1. Na2ZnO2 (space group R-3m, #166): vdW-DF-cx (remark: doubtful: it includes the strain energy of another functional's geometry) formation energy -1.2 eV/atom [lab value: Na2ZnO2 (phase not stated): formation enthalpy = -188 kcal/mol (298 K)]
2. Sc4PtIr3 (space group I4/mmm): r2SCAN+rVV10 (remark: doubtful: it includes the strain energy of another functional's geometry) formation energy -1.2 eV/atom
3. SrMgO2 (space group I41/amd): r2SCAN+D3(BJ) formation energy -2.8 eV/atom
4. L21 ZrPd2Al: r2SCAN formation energy -0.8 eV/atom
5. Rh2ZnIn (space group P4/mmm): r2SCAN+D3(BJ) formation energy -0.5 eV/atom
6. CdBiS2Br (space group C2/m, #12): r2SCAN+D4 formation energy -0.8 eV/atom
7. BaNiZn (space group P63/mmc): N12 formation energy 0.0 eV/atom
8. Pb4S2SeTe (space group I-4m2): MS-B86bl formation energy -0.4 eV/atom
9. BaAl2Te4 (space group I422): PBEsol+D3(BJ) formation energy -0.8 eV/atom
10. In6SbAs5 (space group Cm, #8): HSE06 formation energy -0.2 eV/atom
11. BaSr5SO3Te2 (space group Cm, #8): r2SCAN formation energy -2.4 eV/atom
12. ordered Sn0.2Ge0.1Si0.7 (space group R3m, #160): HSE06 (remark: doubtful: it includes the strain energy of another functional's geometry) formation energy 0.1 eV/atom
13. Cr2MoVN4 (space group P3m1, #156): RPA@PBEsol (remark: doubtful: it includes the strain energy of another functional's geometry) formation energy -0.6 eV/atom
14. In3Sn2PbSb3 (space group R3, #146): AM05 formation energy 0.0 eV/atom
15. ordered Sn0.6Ge0.2Si0.2 (space group R3m, #160): PBEsol formation energy 0.1 eV/atom
16. ordered Mg0.5Cd0.5Se (space group P21/m, #11): r2SCAN formation energy -1.0 eV/atom
17. C15b Laves phase MgCu4Sn: r2SCAN formation energy -0.1 eV/atom
18. ordered Ta0.5Nb0.5PtS3Se (space group Cm, #8): rev-vdW-DF2 (remark: doubtful: it includes the strain energy of another functional's geometry) formation energy -0.7 eV/atom
19. LaCu (space group R-3m, #166): r2SCAN formation energy -0.1 eV/atom
20. Y3AlN (space group Pm-3m, #221): PBEsol formation energy -1.0 eV/atom
21. Pb2CdSnTe4 (space group P2/m, #10): HSE06 formation energy -0.4 eV/atom
22. InGa2P2Sb (space group Imm2, #44): MS2 formation energy -0.2 eV/atom
23. InB3P2Sb2 (space group P-4m2, #115): MS0 formation energy 0.2 eV/atom
24. ordered Ba0.5Sr0.5Cl2 (space group P4/mmm, #123), 1 + 1 superlattice: r2SCAN formation energy -2.9 eV/atom